r²SCAN run on Sr-Hg-Sn compound Sr2HgSn [Fm-3m] finished: G = 26 GPa, tensile modulus = 61 GPa
r²SCAN, with independent particles run on copper manganese sulfide CuMnS2 [I-42d] finished: imaginary refractive index k of the film at 248 nm = 0.49, index of refraction of the film at 248 nm = 2.37
HSE run on Si2TeS3 [P2_1] finished: calculated minimum direct energy gap = 3.13 eV, calculated fundamental gap including spin–orbit effects = 3.00 eV
r²SCAN run on strontium magnesium tin silicide Sr3Mg6Sn2Si3 [P6_3/m], (10-13) face finished: surface formation energy = 0.81 J/m²
r²SCAN run on sodium silver aluminum silicide Na4Ag3Al10Si4 [Cmmm] finished: mean atomic volume = 19.0 Å³/atom
rev-vdW-DF2 run on r-BS [R-3m] finished: mass density = 2.60 g cm⁻³
HSE06 with spin-orbit coupling where it matters, at 300 K run on LiInSeS [P3m1], carriers: electrons finished: m*_DOS,e (HSE06) = 1.41 mₑ
r²SCAN run on magnesium chromium sulfide Mg16Cr3S19 [I4/mmm] finished: mean atomic volume = 17.3 Å³/atom
HSE run on barium hafnium zirconium oxide Ba2HfZrO6 [Fm-3m] finished: calculated bandgap energy = 4.91 eV
r²SCAN+rVV10 run on Be2PH [P21/c] finished: ΔHf = -0.24 eV/atom
PBE0 run on sodium scandium titanium oxide NaScTi2O6 [R3] (remark: without LO-TO splitting) finished: ω_max(Γ) = 786 cm⁻¹
strained cells' stresses (r²SCAN) run on delafossite CuInO2 [R-3m] finished: longitudinal (P-wave) modulus fed into AMSET = 193 GPa